Relaxed structures from a DFT study of Mn on Pt's site in free-standing monolayer 1T-PtSe2

They can include metastable forms and reference structures, such as a clean host or a free molecule. Learned potentials proposed many of the starting structures, and made any amorphous part.

A slab (MnPt24Se50, charge -2, net moment 3 μB), relaxed in r2SCAN+rVV10:
75
Lattice="18.4222 0 0 -9.2111 15.9541 0 0 0 19" pbc="T T F"
Se 16.453 1.136 8.046
Se 1.859 1.041 8.167
Se 5.516 1.069 8.182
Se 9.214 1.067 8.166
Se 12.891 1.066 8.169
Se -0.013 4.249 8.158
Se 3.681 4.245 8.182
Se 7.354 4.259 8.186
Se 11.043 4.261 8.168
Se 14.734 4.258 8.169
Se -1.848 7.446 8.177
Se 1.84 7.445 8.163
Se 5.533 7.442 8.181
Se 12.895 7.441 8.166
Se 9.2 7.456 8.186
Se -3.693 10.638 8.17
Se -0.003 10.638 8.176
Se 3.683 10.638 8.162
Se 7.376 10.644 8.181
Se 11.043 10.643 8.181
Se -5.54 13.835 8.193
Se -1.848 13.832 8.171
Se 1.838 13.832 8.177
Se 5.526 13.841 8.158
Se 9.238 13.824 8.167
Mn 0.004 -0.001 9.499
Pt 11.051 0.003 9.5
Pt 14.743 0.008 9.478
Pt 1.835 3.176 9.499
Pt 5.514 3.19 9.512
Pt 9.215 3.187 9.501
Pt 12.89 3.194 9.492
Pt 16.576 3.182 9.478
Pt 0.005 6.369 9.488
Pt 3.682 6.375 9.5
Pt 7.366 6.383 9.511
Pt 11.059 6.381 9.5
Pt 14.734 6.382 9.5
Pt -5.523 9.572 9.5
Pt -1.848 9.575 9.499
Pt 1.844 9.571 9.489
Pt 5.531 9.578 9.499
Pt 9.206 9.584 9.512
Pt -7.365 12.772 9.52
Pt -3.677 12.759 9.507
Pt -0.004 12.768 9.5
Pt 3.697 12.765 9.488
Pt 7.378 12.778 9.498
Pt -5.532 15.947 9.521
Pt -1.84 15.951 9.5
Se -0.025 2.131 10.828
Se 3.686 2.114 10.841
Se 7.374 2.122 10.823
Se 11.058 2.122 10.828
Se 14.75 2.12 10.806
Se -1.832 5.312 10.819
Se 1.837 5.312 10.817
Se 5.528 5.316 10.839
Se 9.215 5.316 10.824
Se 12.901 5.316 10.827
Se -3.685 8.513 10.833
Se 0.013 8.497 10.815
Se 3.679 8.512 10.818
Se 7.371 8.509 10.839
Se 11.061 8.508 10.823
Se -5.522 11.697 10.83
Se -1.831 11.694 10.832
Se 1.859 11.695 10.815
Se 5.529 11.708 10.817
Se 9.222 11.706 10.839
Se -3.68 14.888 10.831
Se -0.004 14.889 10.834
Se 3.695 14.885 10.819
Se 7.353 14.911 10.828
Se -7.242 14.818 10.954

A slab (MnPt24Se50, net moment 3 μB), relaxed in HSE06:
75
Lattice="18.4601 0 0 -9.23 15.9869 0 0 0 19" pbc="T T F"
Se 1.85 1.067 8.169
Se 5.528 1.061 8.196
Se 9.23 1.062 8.198
Se 12.932 1.061 8.197
Se 16.611 1.068 8.169
Se 0 4.262 8.199
Se 3.683 4.257 8.196
Se 7.382 4.262 8.192
Se 11.078 4.262 8.193
Se 14.777 4.257 8.197
Se -1.843 7.46 8.202
Se 1.843 7.46 8.202
Se 5.534 7.463 8.197
Se 9.23 7.463 8.192
Se 12.926 7.463 8.198
Se -3.691 10.66 8.201
Se 0 10.658 8.204
Se 3.692 10.661 8.202
Se 7.385 10.669 8.197
Se 11.075 10.669 8.196
Se -5.539 13.856 8.199
Se -1.848 13.853 8.201
Se 1.848 13.853 8.202
Se 5.539 13.856 8.199
Se 9.23 13.851 8.169
Mn 0 0 9.5
Pt 3.682 0 9.499
Pt 7.379 0 9.499
Pt 11.082 0 9.5
Pt 14.779 0 9.5
Pt -1.841 3.188 9.5
Pt 1.841 3.188 9.5
Pt 5.535 3.196 9.495
Pt 9.23 3.197 9.495
Pt 12.925 3.196 9.495
Pt -3.689 6.39 9.5
Pt 0 6.391 9.504
Pt 3.689 6.39 9.499
Pt 7.383 6.395 9.495
Pt 11.077 6.395 9.495
Pt -5.541 9.597 9.499
Pt -1.846 9.592 9.504
Pt 1.847 9.592 9.504
Pt 5.541 9.597 9.5
Pt 9.23 9.596 9.495
Pt -7.389 12.799 9.5
Pt -3.695 12.791 9.504
Pt 0 12.79 9.504
Pt 3.695 12.791 9.504
Pt 7.39 12.799 9.5
Se 0 2.136 10.831
Se 3.691 2.131 10.8
Se 7.382 2.133 10.797
Se 11.078 2.133 10.798
Se 14.769 2.131 10.801
Se -1.845 5.318 10.803
Se 1.845 5.318 10.803
Se 5.539 5.326 10.797
Se 9.23 5.329 10.795
Se 12.921 5.327 10.798
Se -3.696 8.524 10.801
Se 0 8.524 10.807
Se 3.696 8.524 10.802
Se 7.387 8.527 10.797
Se 11.074 8.527 10.797
Se -5.547 11.73 10.803
Se -1.848 11.725 10.806
Se 1.848 11.725 10.807
Se 5.547 11.73 10.803
Se 9.23 11.725 10.801
Se -7.38 14.919 10.831
Se -3.702 14.926 10.802
Se 0 14.925 10.802
Se 3.702 14.926 10.803
Se 7.38 14.919 10.831

A slab (MnPt24Se50, charge -1, net moment 4 μB), relaxed in HSE06:
75
Lattice="18.4601 0 0 -9.23 15.9869 0 0 0 19" pbc="T T F"
Se 16.454 1.158 8.055
Se 1.885 1.056 8.185
Se 5.54 1.07 8.197
Se 9.23 1.074 8.191
Se 12.91 1.067 8.184
Se 0.001 4.257 8.193
Se 3.691 4.254 8.201
Se 7.379 4.266 8.204
Se 11.064 4.27 8.192
Se 14.761 4.273 8.184
Se -1.849 7.458 8.195
Se 1.849 7.455 8.191
Se 5.539 7.46 8.201
Se 9.225 7.463 8.204
Se 12.915 7.457 8.191
Se -3.693 10.659 8.205
Se 0.002 10.657 8.191
Se 3.698 10.658 8.191
Se 7.391 10.664 8.202
Se 11.073 10.655 8.197
Se 9.257 13.826 8.185
Se -5.535 13.853 8.227
Se -1.847 13.856 8.205
Se 1.846 13.859 8.195
Se 5.544 13.858 8.193
Mn 0 0 9.5
Pt 7.386 -0.001 9.503
Pt 11.074 0.001 9.497
Pt 14.761 0.009 9.477
Pt 1.84 3.187 9.5
Pt 5.534 3.194 9.507
Pt 9.227 3.199 9.501
Pt 12.918 3.2 9.483
Pt 16.603 3.198 9.477
Pt -3.694 6.395 9.496
Pt 0 6.389 9.492
Pt 3.689 6.389 9.5
Pt 7.381 6.397 9.508
Pt 11.073 6.397 9.501
Pt -5.536 9.592 9.503
Pt -1.843 9.59 9.498
Pt 1.849 9.59 9.492
Pt 5.542 9.598 9.5
Pt 9.23 9.598 9.507
Pt -7.372 12.789 9.523
Pt -3.688 12.787 9.516
Pt 0.004 12.788 9.498
Pt 3.697 12.792 9.493
Pt 7.39 12.8 9.501
Pt -5.531 15.977 9.523
Se 3.686 2.129 10.807
Se 7.384 2.128 10.804
Se 11.077 2.131 10.794
Se 14.765 2.134 10.772
Se -0.027 2.161 10.815
Se -1.843 5.332 10.802
Se 1.839 5.323 10.798
Se 5.532 5.329 10.808
Se 9.228 5.33 10.808
Se 12.923 5.328 10.794
Se -3.685 8.53 10.808
Se 0.005 8.524 10.795
Se 3.691 8.527 10.798
Se 7.381 8.532 10.808
Se 11.079 8.529 10.804
Se -5.531 11.713 10.816
Se -1.834 11.717 10.807
Se 1.851 11.72 10.795
Se 5.539 11.732 10.799
Se 9.229 11.73 10.807
Se -3.679 14.92 10.816
Se 0.001 14.913 10.808
Se 3.69 14.917 10.802
Se 7.344 14.93 10.816
Se -7.224 14.829 10.945

A slab (MnPt24Se50, charge -1, net moment 4 μB), relaxed in HSE06:
75
Lattice="18.4601 0 0 -9.23 15.9869 0 0 0 19" pbc="T T F"
Se 2.01 1.16 8.053
Se 5.55 1.067 8.186
Se 9.23 1.074 8.192
Se 12.92 1.07 8.196
Se 16.575 1.057 8.184
Se 0 4.257 8.193
Se 3.699 4.274 8.185
Se 7.396 4.27 8.194
Se 11.08 4.267 8.205
Se 14.769 4.255 8.201
Se -1.849 7.456 8.192
Se 1.849 7.458 8.196
Se 5.545 7.457 8.192
Se 9.235 7.463 8.205
Se 12.921 7.46 8.202
Se -3.698 10.658 8.193
Se -0.002 10.657 8.192
Se 3.693 10.659 8.206
Se 7.387 10.654 8.197
Se 11.069 10.664 8.203
Se 9.203 13.826 8.186
Se -5.544 13.858 8.195
Se -1.846 13.859 8.196
Se 1.847 13.855 8.205
Se 5.535 13.853 8.227
Mn 0.001 0.001 9.5
Pt 3.699 0.01 9.479
Pt 7.386 0.002 9.498
Pt 11.074 -0.002 9.503
Pt -1.84 3.186 9.499
Pt 1.858 3.198 9.477
Pt 5.542 3.2 9.485
Pt 9.234 3.199 9.502
Pt 12.927 3.194 9.507
Pt -3.689 6.389 9.5
Pt 0 6.389 9.493
Pt 3.694 6.395 9.498
Pt 7.387 6.397 9.502
Pt 11.079 6.397 9.508
Pt -5.541 9.598 9.501
Pt -1.849 9.59 9.493
Pt 1.843 9.59 9.499
Pt 5.536 9.591 9.503
Pt 9.23 9.598 9.508
Pt -7.39 12.801 9.502
Pt -3.696 12.793 9.494
Pt -0.003 12.788 9.499
Pt 3.688 12.787 9.516
Pt 7.372 12.789 9.523
Pt 5.531 15.977 9.522
Se 3.696 2.134 10.774
Se 7.383 2.132 10.795
Se 11.077 2.128 10.804
Se 14.774 2.129 10.806
Se 0.027 2.16 10.814
Se -1.839 5.323 10.798
Se 1.843 5.332 10.803
Se 5.538 5.328 10.795
Se 9.232 5.33 10.809
Se 12.928 5.329 10.809
Se -3.691 8.527 10.799
Se -0.005 8.524 10.796
Se 3.685 8.53 10.809
Se 7.381 8.529 10.805
Se 11.079 8.531 10.809
Se -5.539 11.732 10.8
Se -1.85 11.72 10.797
Se 1.835 11.717 10.807
Se 5.531 11.714 10.815
Se 9.231 11.73 10.808
Se -7.344 14.931 10.817
Se -3.69 14.917 10.804
Se 0 14.913 10.809
Se 3.68 14.92 10.815
Se 7.221 14.828 10.947

A slab (MnPt24Se50, charge -2, net moment 5 μB), relaxed in HSE06:
75
Lattice="18.4601 0 0 -9.23 15.9869 0 0 0 19" pbc="T T F"
Se 1.986 1.147 8.112
Se 16.474 1.147 8.113
Se 9.23 13.693 8.112
Se 5.552 1.076 8.192
Se 9.231 1.082 8.19
Se 12.909 1.076 8.193
Se 0 4.26 8.21
Se 3.708 4.27 8.192
Se 7.391 4.267 8.207
Se 11.07 4.267 8.207
Se 14.753 4.27 8.193
Se -1.853 7.457 8.194
Se 1.853 7.457 8.194
Se 5.552 7.452 8.19
Se 9.23 7.453 8.207
Se 12.908 7.452 8.19
Se 7.386 10.641 8.192
Se 11.074 10.641 8.192
Se -3.699 10.654 8.194
Se 0 10.658 8.18
Se 3.699 10.654 8.194
Se -5.54 13.856 8.209
Se -1.846 13.863 8.194
Se 1.846 13.863 8.194
Se 5.541 13.857 8.21
Mn 0.001 0 9.5
Pt 3.707 0 9.5
Pt 7.39 0 9.5
Pt 11.071 0 9.501
Pt 14.754 0 9.501
Pt -1.853 3.21 9.501
Pt 1.853 3.21 9.5
Pt 5.538 3.197 9.503
Pt 9.23 3.198 9.511
Pt 12.922 3.197 9.503
Pt -3.695 6.399 9.501
Pt 0 6.395 9.498
Pt 3.695 6.4 9.5
Pt 7.385 6.394 9.511
Pt 11.075 6.394 9.511
Pt -5.535 9.587 9.5
Pt -1.845 9.593 9.49
Pt 1.845 9.593 9.49
Pt 5.535 9.587 9.501
Pt 9.23 9.592 9.503
Pt -7.377 12.777 9.5
Pt -3.692 12.79 9.498
Pt 0 12.789 9.49
Pt 3.692 12.79 9.498
Pt 7.377 12.777 9.5
Se 3.689 2.13 10.79
Se 7.384 2.124 10.807
Se 11.076 2.124 10.807
Se 14.771 2.13 10.792
Se -1.844 5.346 10.809
Se 1.844 5.345 10.809
Se 5.531 5.333 10.807
Se 9.23 5.329 10.821
Se 12.929 5.333 10.807
Se -3.678 8.535 10.811
Se 0 8.534 10.794
Se 3.678 8.534 10.811
Se 7.378 8.53 10.807
Se 11.083 8.53 10.807
Se -5.523 11.717 10.809
Se -1.839 11.72 10.794
Se 1.84 11.72 10.794
Se 5.523 11.717 10.809
Se 9.23 11.727 10.791
Se -3.679 14.911 10.808
Se 0 14.905 10.811
Se 3.679 14.911 10.81
Se 0 2.293 10.888
Se -7.243 14.84 10.888
Se 7.245 14.84 10.888

A slab (MnPt24Se50, charge -2, net moment 3 μB), relaxed in HSE06:
75
Lattice="18.4601 0 0 -9.23 15.9869 0 0 0 19" pbc="T T F"
Se 16.457 1.154 8.047
Se 1.889 1.051 8.185
Se 5.538 1.068 8.205
Se 9.231 1.067 8.2
Se 12.91 1.065 8.184
Se 0.003 4.256 8.188
Se 3.693 4.25 8.207
Se 7.378 4.266 8.215
Se 11.07 4.271 8.201
Se 14.762 4.273 8.179
Se -1.839 7.466 8.189
Se 1.807 7.482 8.161
Se 5.545 7.458 8.206
Se 9.225 7.465 8.209
Se 12.928 7.468 8.175
Se 0.001 10.642 8.187
Se -3.69 10.658 8.199
Se 3.699 10.657 8.188
Se 7.395 10.663 8.203
Se 11.07 10.657 8.198
Se -1.853 13.844 8.193
Se 9.26 13.826 8.185
Se -5.538 13.856 8.229
Se 1.846 13.859 8.195
Se 5.547 13.857 8.189
Mn 0.003 0.002 9.5
Pt 11.076 -0.001 9.501
Pt 14.764 0.008 9.474
Pt 1.841 3.186 9.5
Pt 5.532 3.197 9.513
Pt 9.23 3.197 9.505
Pt 12.922 3.2 9.486
Pt 16.604 3.198 9.471
Pt 0.006 6.388 9.487
Pt 3.69 6.387 9.5
Pt 7.379 6.396 9.512
Pt 11.086 6.398 9.503
Pt 14.757 6.392 9.493
Pt -5.536 9.59 9.499
Pt -1.844 9.59 9.496
Pt 1.852 9.587 9.489
Pt 5.542 9.596 9.5
Pt 9.232 9.596 9.511
Pt -7.372 12.788 9.526
Pt -3.687 12.788 9.514
Pt 0.001 12.799 9.497
Pt 3.698 12.791 9.489
Pt 7.392 12.799 9.5
Pt -5.53 15.976 9.53
Pt -1.84 15.974 9.508
Se 3.687 2.129 10.813
Se 7.389 2.138 10.811
Se 11.078 2.132 10.802
Se 14.772 2.13 10.771
Se -0.031 2.16 10.815
Se -1.841 5.329 10.795
Se 1.837 5.322 10.792
Se 5.579 5.304 10.84
Se 9.22 5.32 10.813
Se 12.918 5.316 10.807
Se -3.689 8.526 10.8
Se 0.008 8.521 10.786
Se 3.69 8.529 10.794
Se 7.383 8.53 10.813
Se 11.083 8.527 10.805
Se -5.53 11.711 10.816
Se -1.833 11.721 10.799
Se 1.855 11.719 10.791
Se 5.539 11.734 10.798
Se 9.229 11.73 10.811
Se -3.677 14.918 10.821
Se 0.007 14.929 10.826
Se 3.697 14.914 10.802
Se 7.346 14.931 10.815
Se -7.226 14.828 10.953

A slab (MnPt24Se50, charge +1, net moment 2 μB), relaxed in rev-vdW-DF2:
75
Lattice="18.5935 0 0 -9.2967 16.1024 0 0 0 19" pbc="T T F"
Se 16.778 1.055 8.132
Se 1.812 1.065 8.153
Se 5.547 1.065 8.181
Se 9.293 1.063 8.178
Se 13.04 1.063 8.165
Se 0.006 4.299 8.156
Se 3.708 4.291 8.169
Se 7.434 4.287 8.171
Se 11.161 4.289 8.17
Se 14.892 4.286 8.161
Se -1.857 7.52 8.171
Se 1.857 7.522 8.174
Se 5.575 7.518 8.175
Se 9.299 7.518 8.173
Se 13.019 7.523 8.178
Se -3.728 10.748 8.182
Se -0.004 10.741 8.18
Se 3.718 10.74 8.178
Se 7.439 10.748 8.179
Se 11.147 10.761 8.187
Se -5.605 13.967 8.188
Se -1.875 13.956 8.181
Se 1.864 13.954 8.175
Se 5.591 13.951 8.167
Se 9.287 14.003 8.163
Mn 0 0.001 9.501
Pt 3.676 0.006 9.515
Pt 7.42 0 9.504
Pt 11.174 0 9.495
Pt -1.834 3.196 9.476
Pt 1.849 3.211 9.492
Pt 5.569 3.217 9.497
Pt 9.3 3.214 9.498
Pt 13.033 3.212 9.488
Pt -3.711 6.431 9.493
Pt 0.001 6.44 9.495
Pt 3.715 6.437 9.497
Pt 7.439 6.436 9.495
Pt 11.161 6.438 9.498
Pt -5.586 9.672 9.508
Pt -1.864 9.665 9.502
Pt 1.858 9.666 9.505
Pt 5.581 9.665 9.503
Pt 9.295 9.663 9.505
Pt -3.736 12.89 9.513
Pt -0.003 12.888 9.502
Pt 3.728 12.884 9.503
Pt 7.447 12.892 9.508
Pt 11.131 12.906 9.524
Pt 5.622 16.096 9.484
Se 0.01 2.102 10.838
Se 7.433 2.149 10.825
Se 11.172 2.146 10.819
Se 14.904 2.134 10.812
Se 3.706 2.151 10.833
Se -1.85 5.342 10.813
Se 1.858 5.355 10.821
Se 5.579 5.362 10.821
Se 9.301 5.361 10.821
Se 13.025 5.354 10.818
Se -3.723 8.579 10.823
Se -0.002 8.585 10.827
Se 3.722 8.584 10.825
Se 7.44 8.581 10.826
Se 11.154 8.583 10.829
Se -5.596 11.817 10.839
Se -1.864 11.813 10.831
Se 1.862 11.815 10.83
Se 5.589 11.811 10.831
Se 9.29 11.804 10.845
Se -3.743 15.04 10.835
Se 0.004 15.039 10.821
Se 3.75 15.037 10.819
Se 7.484 15.038 10.848
Se -7.481 15.048 10.868

A slab (MnPt24Se50, net moment 3 μB), relaxed in rev-vdW-DF2:
75
Lattice="18.5935 0 0 -9.2967 16.1024 0 0 0 19" pbc="T T F"
Se 1.823 1.053 8.162
Se 5.562 1.067 8.176
Se 9.297 1.068 8.178
Se 13.032 1.067 8.175
Se 16.771 1.053 8.161
Se 0 4.286 8.176
Se 3.705 4.283 8.176
Se 7.434 4.292 8.174
Se 11.16 4.292 8.174
Se 14.888 4.283 8.175
Se -1.857 7.512 8.177
Se 1.856 7.511 8.178
Se 5.574 7.517 8.178
Se 9.297 7.518 8.174
Se 13.02 7.517 8.178
Se -3.72 10.74 8.178
Se 0 10.735 8.179
Se 3.72 10.739 8.177
Se 7.441 10.751 8.174
Se 11.153 10.752 8.175
Se -5.585 13.96 8.176
Se -1.864 13.954 8.178
Se 1.863 13.954 8.178
Se 5.585 13.96 8.175
Se 9.297 13.997 8.16
Mn -0.001 -0.001 9.501
Pt 3.695 0 9.5
Pt 7.428 0 9.5
Pt 11.166 0 9.499
Pt 14.899 0 9.499
Pt -1.848 3.2 9.5
Pt 1.848 3.2 9.501
Pt 5.572 3.217 9.498
Pt 9.297 3.219 9.498
Pt 13.022 3.217 9.497
Pt -3.714 6.433 9.5
Pt 0 6.434 9.502
Pt 3.714 6.432 9.5
Pt 7.436 6.442 9.498
Pt 11.158 6.442 9.498
Pt -5.583 9.67 9.5
Pt -1.861 9.661 9.501
Pt 1.861 9.661 9.501
Pt 5.583 9.67 9.5
Pt 9.297 9.669 9.497
Pt -7.449 12.903 9.5
Pt -3.725 12.886 9.503
Pt 0 12.884 9.501
Pt 3.725 12.885 9.502
Pt 7.449 12.902 9.498
Se 0 2.105 10.839
Se 3.712 2.143 10.825
Se 7.434 2.148 10.822
Se 11.161 2.148 10.822
Se 14.882 2.142 10.824
Se -1.857 5.351 10.824
Se 1.856 5.351 10.824
Se 5.577 5.363 10.822
Se 9.297 5.367 10.82
Se 13.017 5.363 10.822
Se -3.723 8.586 10.821
Se 0 8.584 10.825
Se 3.723 8.586 10.821
Se 7.441 8.591 10.821
Se 11.153 8.591 10.822
Se -5.592 11.82 10.824
Se -1.863 11.81 10.826
Se 1.863 11.811 10.826
Se 5.592 11.82 10.823
Se 9.296 11.817 10.824
Se -7.473 15.05 10.84
Se -3.735 15.035 10.825
Se 0.001 15.034 10.821
Se 3.735 15.035 10.823
Se 7.473 15.048 10.839

A slab (MnPt24Se50, charge -1, net moment 4 μB), relaxed in rev-vdW-DF2:
75
Lattice="18.5935 0 0 -9.2967 16.1024 0 0 0 19" pbc="T T F"
Se 16.645 1.125 8.074
Se 1.855 1.05 8.168
Se 5.566 1.072 8.177
Se 9.298 1.08 8.167
Se 13.022 1.073 8.168
Se -0.001 4.283 8.173
Se 3.711 4.282 8.179
Se 7.43 4.296 8.179
Se 11.152 4.296 8.17
Se 14.878 4.289 8.168
Se -1.861 7.512 8.178
Se 1.859 7.509 8.173
Se 5.576 7.516 8.18
Se 9.291 7.521 8.18
Se 13.01 7.51 8.167
Se -3.719 10.735 8.186
Se 0.001 10.734 8.176
Se 3.723 10.737 8.174
Se 7.444 10.748 8.179
Se 11.152 10.746 8.178
Se -5.58 13.956 8.194
Se -1.86 13.956 8.186
Se 1.861 13.958 8.178
Se 5.587 13.961 8.173
Se 9.315 13.971 8.168
Mn 0 -0.001 9.501
Pt 7.438 -0.001 9.504
Pt 11.155 0.001 9.499
Pt 14.888 0.006 9.488
Pt 1.848 3.201 9.5
Pt 5.571 3.216 9.505
Pt 9.294 3.221 9.499
Pt 13.016 3.22 9.49
Pt 16.735 3.206 9.487
Pt -3.72 6.441 9.499
Pt -0.001 6.432 9.497
Pt 3.714 6.432 9.501
Pt 7.434 6.443 9.505
Pt 11.154 6.443 9.499
Pt -5.577 9.662 9.505
Pt -1.857 9.659 9.504
Pt 1.863 9.659 9.498
Pt 5.583 9.67 9.502
Pt 9.298 9.67 9.506
Pt -7.439 12.896 9.514
Pt -3.719 12.882 9.513
Pt 0.003 12.881 9.504
Pt 3.726 12.887 9.498
Pt 7.449 12.901 9.501
Pt -5.591 16.096 9.514
Se -0.018 2.13 10.832
Se 3.709 2.141 10.828
Se 7.436 2.144 10.825
Se 11.156 2.147 10.817
Se 14.877 2.146 10.808
Se -1.855 5.355 10.825
Se 1.853 5.354 10.823
Se 5.573 5.365 10.829
Se 9.295 5.368 10.827
Se 13.016 5.367 10.817
Se -3.714 8.593 10.837
Se 0.005 8.582 10.823
Se 3.721 8.587 10.823
Se 7.437 8.593 10.83
Se 11.158 8.591 10.825
Se -5.582 11.814 10.835
Se -1.856 11.806 10.834
Se 1.867 11.807 10.824
Se 5.587 11.821 10.824
Se 9.297 11.819 10.829
Se -3.725 15.03 10.835
Se -0.001 15.022 10.836
Se 3.732 15.031 10.825
Se 7.442 15.053 10.833
Se -7.349 14.978 10.926

A slab (MnPt24Se50, charge -2, net moment 5 μB), relaxed in rev-vdW-DF2:
75
Lattice="18.5935 0 0 -9.2967 16.1024 0 0 0 19" pbc="T T F"
Se 1.914 1.105 8.121
Se 16.679 1.105 8.122
Se 9.296 13.893 8.12
Se 5.568 1.076 8.172
Se 9.297 1.084 8.158
Se 13.026 1.075 8.173
Se 0 4.287 8.182
Se 3.715 4.284 8.172
Se 7.434 4.292 8.169
Se 11.16 4.292 8.17
Se 14.879 4.283 8.173
Se -1.863 7.513 8.182
Se 1.862 7.513 8.183
Se 5.587 7.509 8.158
Se 9.297 7.519 8.169
Se 13.007 7.509 8.158
Se -3.721 10.733 8.182
Se 0 10.735 8.179
Se 3.721 10.733 8.183
Se 7.444 10.743 8.172
Se 11.149 10.743 8.172
Se -5.584 13.959 8.181
Se -1.858 13.959 8.182
Se 1.859 13.959 8.182
Se 5.583 13.959 8.182
Mn -0.001 0 9.5
Pt 3.705 0 9.5
Pt 7.443 0 9.5
Pt 11.151 0 9.501
Pt 14.888 0 9.501
Pt -1.853 3.209 9.501
Pt 1.853 3.209 9.501
Pt 5.574 3.218 9.498
Pt 9.297 3.219 9.495
Pt 13.02 3.218 9.499
Pt -3.721 6.445 9.501
Pt 0 6.436 9.504
Pt 3.721 6.446 9.501
Pt 7.437 6.442 9.495
Pt 11.157 6.441 9.495
Pt -5.575 9.657 9.5
Pt -1.86 9.661 9.506
Pt 1.86 9.661 9.507
Pt 5.575 9.657 9.501
Pt 9.297 9.666 9.498
Pt -7.444 12.894 9.5
Pt -3.723 12.885 9.503
Pt 0 12.883 9.506
Pt 3.723 12.884 9.504
Pt 7.444 12.894 9.5
Se 3.713 2.144 10.819
Se 7.438 2.144 10.819
Se 11.155 2.144 10.82
Se 14.881 2.143 10.82
Se -1.852 5.359 10.829
Se 1.852 5.359 10.829
Se 5.576 5.37 10.819
Se 9.297 5.368 10.823
Se 13.018 5.37 10.82
Se -3.71 8.594 10.844
Se 0 8.583 10.832
Se 3.71 8.593 10.844
Se 7.434 8.589 10.819
Se 11.159 8.589 10.819
Se -5.582 11.819 10.828
Se -1.864 11.811 10.832
Se 1.863 11.811 10.832
Se 5.582 11.819 10.829
Se 9.297 11.816 10.819
Se -3.73 15.027 10.828
Se 0 15.018 10.844
Se 3.729 15.027 10.83
Se 0 2.209 10.88
Se -7.383 14.998 10.878
Se 7.383 14.998 10.88
